Calculated properties

r2SCAN+rVV10 run on hydroxylated α-Al2O3(0001), with 15.3 bridging OH per nm², reaction O-H* + O-BCl2* → (O)2BCl* + HCl (later ligand exchange; following O-H* + BCl3 → O-BCl2* + HCl; the grafted B is bonded to one O of the surface), 1.37 nm² cell finished: r(B-O), bond formed, in the product geometry = 1.34 Å
r2SCAN+rVV10 run on α-cristobalite SiO2(101) with 4.9 Q3 silanols (single Si-OH) per nm², reaction O-H* + BBr3 → O-BBr2* + HBr (first ligand exchange), 1.63 nm² supercell finished: r(B-O), bond formed, in the product geometry = 1.32 Å
r2SCAN+rVV10 run on amorphous HfO2 film surface with an areal OH density of 6.7/nm², reaction O-H* + BCl3 → O-BCl2* + HCl, surface cell area 1.19 nm² (remark: one patch of a glass that a learned potential made) finished: d_B-O (new bond, product state) = 1.29 Å
r2SCAN+rVV10 run on Ge(100) (2×1) dimer surface, one OH and one H per dimer, OH on the same-side atom of successive dimers, reaction O-H* + BCl3 → O-BCl2* + HCl (first ligand exchange), 1.28 nm² supercell finished: r(B-O), bond formed, in the product geometry = 1.32 Å